DFT results

Compound  System  Method  Remark  Adsorption energy for molecular (undissociated) adsorption, negative if favourable [eV]
clean Ru(0001)  RuO4 adsorbed on a full inhibitor layer of butanoic acid (bound by nPrCOOH → C4H7O2* + ½ H2; 6.3 per nm²), less one molecule per cell,, 1.57 nm² cell  optB88-vdW//r²SCAN+rVV10  not checked against measurements; it binds more strongly between the inhibitors; the adsorbed precursor is ionized, so this holds only at about one per cell  -0.98